{"formula": "Si at the Σ11 (332)[1-10] symmetric tilt grain boundary in bcc Mo", "case": "one solute atom per 0.93 nm²", "xc": "r2SCAN", "remark": "not checked against measurements", "ΔE_seg,FS from substitutional bulk Mo, minimum-energy site on either fracture surface, negative if bound [eV]": -1.35}